formula	symmetry	case	method	remark	result
HfTi₂VO₈	#65	point defect Va_O⁰ (next to 1 Hf, 1 Ti and 1 V), 24-atom simulation cell	GGA-PBEsol	doubtful	spin polarisation near the Fermi level 80.63 %
NbMoS₂Se₂	#6	freestanding sheet, 2L	PBE+D3(BJ)	-	cleavage energy E_cl 0.62 J m⁻²
InGa₂N₃	#156	point defect Va_In⁰ (site 1 of 2), 36-atom simulation cell	r²SCAN	-	net spin magnetisation per cell 2.93 μB; maximum spin magnetic moment on a single atom 0.326 μB
BiSb₃Te₆	#1	point defect Va_Sb⁰ (site 3 of 3), 30-atom simulation cell	PBE+D3(BJ)	-	average outward relaxation of the first-neighbor shell around the defect -0.073 Å; maximum change in position of a host atom 0.217 Å
HfZr₂Se₆	#148	freestanding sheet, 2L	PBE+D3(BJ)	-	direction-averaged hole mass m_h (harmonic mean) 0.177 m_0
Ga5AlN4P2	Cm	C substituting for N (site 1 of 4), 25% C	GGA-PBE	-	unit cell dimension a 12.98 Å; b-axis lattice constant 3.282 Å; unit cell dimension c 8.354 Å; avg. dopant–NN distance (4 neighbors) 2.038 Å; ΔV_atom/V_atom 0.437 %
Cu	Fm-3m	Nb substituting for Cu, 1 in 27	GGA-PBEsol	-	near-Fermi-level density of states (DOS, window half-width ≈ 0.4 eV) 0.444 states/eV per atom
In2AlNSb2	I-4m2	(100) surface, 6.2 Å film	GGA-PBEsol	-	WF 4.60 eV
In₂GaAl₂P₅	#160	(11-20)-oriented surface, slab thickness = 6.0 Å	r²SCAN+SOC	doubtful: it includes the strain energy of another functional's geometry	surface energy per unit area 0.88 J m⁻²
BC8 tin	-	(110)-oriented surface, slab thickness 11.2 Å, H-passivated	GGA-PBE	-	near-Fermi-level density of states (DOS, window half-width ≈ 0.2 eV) 0.069 states/eV per atom
AgAl	#6	point defect Ga_Al (site 2 of 4), 1 in every 16 substituted	r²SCAN	-	unit cell dimension a 5.593 Å; b-axis lattice constant 2.912 Å; unit cell dimension c 8.078 Å; avg. dopant–NN distance (12 neighbors) 2.854 Å; ΔV_atom/V_atom 0.140 %
NbWSe2Te2	P-6m2	Ta substituting for W, 25% Ta	GGA-PBE	doubtful	near-Fermi-level density of states (DOS, window half-width ≈ 0.4 eV) 0.546 states/eV per atom
AlCu	P-6m2	(11-20) surface, 9.7 Å film	GGA-PBEsol	-	mean nearest-neighbour (NN) spacing 2.481 Å; vertical distance between the film's topmost and bottommost nuclei 8.349 Å; minimum distance between any two atoms 2.439 Å
TiSnPt₂S₂Se₆	#8	-	LAK	doubtful: it includes the strain energy of another functional's geometry	mixing enthalpy with respect to C2/m SnPtSSe₃ and C2/m TiPtSSe₃ 9.346 meV/atom
Cd₃MgZn₂O₆	#157	-	GGA-PBEsol	-	computed direct gap E_g,dir 0.282 eV
Sc₃Al₂N₅	#71	-	PET-MAD-S 1.6 (machine-learned potential)	-	mean atomic volume 10.1 Å³ per atom
Sn₃Si₂	#8	point defect Va_Sn⁰ (site 3 of 6), supercell of 30 atoms, under silicon-rich conditions	r²SCAN	-	formation energy 2.24 eV
HP3-silicon disulfide	-	point defect Sᵢ⁰, 24-atom simulation cell	PBEsol0	-	computed maximum bandgap in the neighbourhood of the Fermi energy 3.936 eV; computed occupied-unoccupied gap 3.936 eV
IrCo₃Ni₂	#164	(10-10)-oriented surface, slab thickness = 4.4 Å	GGA-PBEsol	-	surface energy per unit area 2.70 J m⁻²
1T-hafnium disulfide	-	freestanding sheet, 2L	r²SCAN+D3(BJ)	-	EA 5.09 eV
TiNi₂In	#225	-	GGA-PBEsol	-	near-Fermi-level density of states (DOS, window half-width ≈ 0.4 eV) 0.792 states/eV per atom
Hf3ZrN4	Pm-3m	-	GGA-PBE	-	near-Fermi-level density of states (DOS, window half-width ≈ 0.4 eV) 0.291 states/eV per atom
LT-TiPtGe	-	point defect Bi_Ge, 1 in every 8 substituted	MACE-MPA-0 (machine-learned potential)	-	substitution energy 1.53 eV
GaVC2	P3m1	Hg substituting for Ga (4-fold site), 1 in 8	DFT-LDA	doubtful: it includes the strain energy of another functional's geometry	substitution energy 1.68 eV